Calculated properties

## triclinic cobalt(II) orthovanadate in P-1, triclinic
HSE06 results
heat of formation: -2.1 eV atom⁻¹

## ZnHfO3 in Amm2
PBEsol results
heat of formation: -2.3 eV atom⁻¹

## Sc3In2GaN6 in P3m1, +2.25% shear strain between [1-100] and [0001]
optPBE-vdW results
theoretical E_g (direct): 1.205 eV

## Pd2Ni2GeSi in P4mm
r2SCAN results
a-axis length: 3.568 angstrom
c: 6.144 angstrom
mass density: 9.151 g cm⁻³
average nearest-neighbour interatomic distance: 2.343 angstrom